Computed values

cubic MgMnNiAl intermetallic (F-43m)
functional: DFT (r2SCAN)
largest local moment: 3.73 Bohr magnetons
μ_0M_s: 0.83 T
modulus of the electron spin polarization P(EF): 100 %
magnetic energy difference ΔE = E_other − EFM (lowest-energy other order): 214 meV per magnetic atom